DFT results

With DFT-r2SCAN, we obtain for Ce2ZrS5 (Pnma) an electron density-of-states effective mass of 0.84 m0, a N_c at 300 K of 1.9e+19 per cm³, an energy difference from the first conduction band to the next with the same spin of 0.12 eV, an E_CBM(opposite spin) − E_CBM of 0.22 eV, an effective hole mass of 8.6 m0 and a valence-band density-of-states effective mass of 4.5 m0.
With DFT-r2SCAN, we obtain for Pb2LaSbO6 (R-3) an electron density-of-states effective mass of 1.0 m0, a N_c at 300 K of 2.6e+19 per cm³, a ΔE to next CB of 1.04 eV, an effective hole mass of 1.6 m0, a valence-band density-of-states effective mass of 5.5 m0 and a valence-band effective DOS at 300 K of 3.3e+20 per cm³.
With DFT-r2SCAN, we obtain for TlLu2F7 (Cmmm) an electron density-of-states effective mass of 1.6 m0, a N_c at 300 K of 5.2e+19 per cm³, a ΔE to next CB of 0.77 eV, an effective hole mass of 7.7 m0, a valence-band density-of-states effective mass of 9.0 m0 and a valence-band effective DOS at 300 K of 6.8e+20 per cm³.
With r2SCAN+rVV10, we obtain for Y2ZrS5 (Cmcm) an electron density-of-states effective mass of 2.0 m0, a N_c at 300 K of 6.9e+19 per cm³, a ΔE to next CB of 0.00 eV, an effective hole mass of 0.74 m0, a valence-band density-of-states effective mass of 1.6 m0 and a valence-band effective DOS at 300 K of 5e+19 per cm³.
Calculations on Li4InRh3O8 (R-3m) with DFT-r2SCAN yield an electron density-of-states effective mass of 2.5 m0, a N_c at 300 K of 1e+20 per cm³, a ΔE to next CB of 0.13 eV, an effective hole mass of 2.7 m0, a valence-band density-of-states effective mass of 5.5 m0 and a valence-band effective DOS at 300 K of 3.3e+20 per cm³.
With DFT-r2SCAN, we obtain for Sc2(SeO4)3 (P21/c) an electron density-of-states effective mass of 1.5 m0, a N_c at 300 K of 4.8e+19 per cm³, a ΔE to next CB of 0.09 eV, an effective hole mass of 12 m0, a valence-band density-of-states effective mass of 8.4 m0 and a valence-band effective DOS at 300 K of 6.1e+20 per cm³.
Calculations on KSn2I5 (I4/mcm) with r2SCAN+rVV10 yield an electron density-of-states effective mass of 0.85 m0, a N_c at 300 K of 2e+19 per cm³, a ΔE to next CB of 0.62 eV, an effective hole mass of 1.6 m0, a valence-band density-of-states effective mass of 4.7 m0 and a valence-band effective DOS at 300 K of 2.6e+20 per cm³.
With r2SCAN+rVV10, we obtain for Sb4Se3S3 (P21/m) an electron density-of-states effective mass of 1.0 m0, a N_c at 300 K of 2.6e+19 per cm³, a ΔE to next CB of 0.11 eV, an effective hole mass of 1.2 m0, a valence-band density-of-states effective mass of 1.8 m0 and a valence-band effective DOS at 300 K of 6.2e+19 per cm³.
With DFT-r2SCAN, we obtain for Y2Ge2O7 (P-1) an electron density-of-states effective mass of 0.48 m0, a N_c at 300 K of 8.4e+18 per cm³, a ΔE to next CB of 1.16 eV, an effective hole mass of 11 m0, a valence-band density-of-states effective mass of 9.1 m0 and a valence-band effective DOS at 300 K of 6.8e+20 per cm³.
With r2SCAN+U, we obtain for Sr2Fe(BO3)2 (C2/m) an electron density-of-states effective mass of 2.0 m0, a N_c at 300 K of 7.3e+19 per cm³, an energy difference from the first conduction band to the next with the same spin of 0.17 eV, an effective hole mass of 11 m0, a valence-band density-of-states effective mass of 11 m0 and a valence-band effective DOS at 300 K of 8.6e+20 per cm³.
With DFT-r2SCAN, we obtain for Tl3AgCr4O14 (C2/c) an electron density-of-states effective mass of 9.2 m0, a N_c at 300 K of 7e+20 per cm³, a ΔE to next CB of 0.00 eV, an effective hole mass of 14 m0, a valence-band density-of-states effective mass of 12 m0 and a valence-band effective DOS at 300 K of 1e+21 per cm³.
Calculations on Cs2NaInH6 (Fm-3m) with DFT-r2SCAN yield an electron density-of-states effective mass of 0.36 m0, a N_c at 300 K of 5.5e+18 per cm³, a ΔE to next CB of 3.86 eV, an effective hole mass of 1.1 m0, a valence-band density-of-states effective mass of 2.2 m0 and a valence-band effective DOS at 300 K of 8e+19 per cm³.
With DFT-r2SCAN, we obtain for NiAlCr4S8 (F-43m) an electron density-of-states effective mass of 2.0 m0, a N_c at 300 K of 7.1e+19 per cm³, an energy difference from the first conduction band to the next with the same spin of 0.15 eV, an effective hole mass of 5.5 m0, a valence-band density-of-states effective mass of 10 m0 and a valence-band effective DOS at 300 K of 8.2e+20 per cm³.
With DFT-r2SCAN, we obtain for Na2ZnSiO4 (Pna21) an electron density-of-states effective mass of 0.44 m0, a N_c at 300 K of 7.3e+18 per cm³, a ΔE to next CB of 1.62 eV, an effective hole mass of 6.2 m0, a valence-band density-of-states effective mass of 9.7 m0 and a valence-band effective DOS at 300 K of 7.6e+20 per cm³.
Calculations on Ba2MnNbO6 (I4/mmm) with r2SCAN+U yield an electron density-of-states effective mass of 2.1 m0, a N_c at 300 K of 7.5e+19 per cm³, an energy difference from the first conduction band to the next with the same spin of 1.21 eV, an effective hole mass of 0.77 m0, a valence-band density-of-states effective mass of 1.9 m0 and a valence-band effective DOS at 300 K of 6.4e+19 per cm³.
With DFT-r2SCAN, we obtain for Er2B2O5Cl2 (Pbam) an electron density-of-states effective mass of 1.4 m0, a N_c at 300 K of 4.1e+19 per cm³, a ΔE to next CB of 0.00 eV, an effective hole mass of 18 m0, a valence-band density-of-states effective mass of 15 m0 and a valence-band effective DOS at 300 K of 1.5e+21 per cm³.
Calculations on KLi2SbI6 (R-3) with r2SCAN+rVV10 yield an electron density-of-states effective mass of 10 m0, a N_c at 300 K of 8.5e+20 per cm³, a ΔE to next CB of 0.01 eV, an effective hole mass of 2.3 m0, a valence-band density-of-states effective mass of 9.5 m0 and a valence-band effective DOS at 300 K of 7.3e+20 per cm³.
With r2SCAN+rVV10, we obtain for Ca3Sb2Te2S4 (R-3m) an electron density-of-states effective mass of 0.37 m0, a N_c at 300 K of 5.7e+18 per cm³, a ΔE to next CB of 0.25 eV, an effective hole mass of 1.4 m0, a valence-band density-of-states effective mass of 1.3 m0 and a valence-band effective DOS at 300 K of 3.5e+19 per cm³.
Calculations on Cs2LiMnCl6 (C2/m) with r2SCAN+U+rVV10 yield an electron density-of-states effective mass of 4.5 m0, a N_c at 300 K of 2.4e+20 per cm³, an E_CBM(opposite spin) − E_CBM of 2.63 eV, an effective hole mass of 3.4 m0, a valence-band density-of-states effective mass of 3.8 m0 and a valence-band effective DOS at 300 K of 1.8e+20 per cm³.
Calculations on C24H37AuCl4O10 (P-1) with r2SCAN+rVV10 yield an electron density-of-states effective mass of 1.9 m0, a N_c at 300 K of 6.5e+19 per cm³, a ΔE to next CB of 3.64 eV, an effective hole mass of 24 m0, a valence-band density-of-states effective mass of 11 m0 and a valence-band effective DOS at 300 K of 9.8e+20 per cm³.
With DFT-r2SCAN, we obtain for Cs8HfMo6O24 (C2/m) an electron density-of-states effective mass of 9.5 m0, a N_c at 300 K of 7.4e+20 per cm³, a ΔE to next CB of 0.00 eV, a valence-band density-of-states effective mass of 13 m0, a valence-band effective DOS at 300 K of 1.1e+21 per cm³ and a ΔE(VB1–VB2) of 0.07 eV.
With r2SCAN+U, we obtain for LiFeP2O7 (P21) an electron density-of-states effective mass of 32 m0, a N_c at 300 K of 4.6e+21 per cm³, an energy difference from the first conduction band to the next with the same spin of 0.00 eV, an effective hole mass of 14 m0, a valence-band density-of-states effective mass of 17 m0 and a valence-band effective DOS at 300 K of 1.7e+21 per cm³.
With r2SCAN+rVV10, we obtain for In2ZrS3 (P21/m) an electron density-of-states effective mass of 2.5 m0, a N_c at 300 K of 9.7e+19 per cm³, a ΔE to next CB of 0.00 eV, an effective hole mass of 0.39 m0, a valence-band density-of-states effective mass of 1.0 m0 and a valence-band effective DOS at 300 K of 2.6e+19 per cm³.
Calculations on Ac6WO12 (R-3) with DFT-r2SCAN yield an electron density-of-states effective mass of 12 m0, a N_c at 300 K of 1e+21 per cm³, a ΔE to next CB of 0.06 eV, an effective hole mass of 5.9 m0, a valence-band density-of-states effective mass of 14 m0 and a valence-band effective DOS at 300 K of 1.3e+21 per cm³.